formula & case & method & remark & result \\
\hline
bare 4H-SiC(11-20) & surface Si atom (bonded to 3 C, and to C of the adsorbate; 0.1 Å below the adsorbate-free surface's top heavy atom) beside intact adsorbed acetylacetone (enol), coverage 0.93 per nm² & r²SCAN+rVV10 & at best metastable, as a reacted form is lower & length of the shortest silicon–carbon bond 1.82 Å; maximum bond distance r$_{max}$(Si–C) 1.89 Å; r(Si_surf–C_ads) 1.92 Å \\
α-cristobalite SiO$_2$(101) slab with single (Q3) silanols at a coverage of 4.9 nm⁻² & Si atom (in C6H18SbSi2Sn; bonded to 3 C and Sb; one of 2 alike) of the adsorbed product of the step O-SnCl* + Sb(SiMe3)3 → O-Sn(Sb(SiMe3)2)* + SiMe3Cl (earlier: SnCl2 binds at O-H and loses Cl as HCl), coverage 0.61 per nm² & r²SCAN+rVV10 & the product may have lower forms & length of the shortest silicon–carbon bond 1.87 Å; maximum bond distance r$_{max}$(Si–C) 1.88 Å; interatomic distance between bonded Si and Sb atoms 2.58 Å; height z (z = 0 at the top heavy atom of the adsorbate-free surface) 4.5 Å \\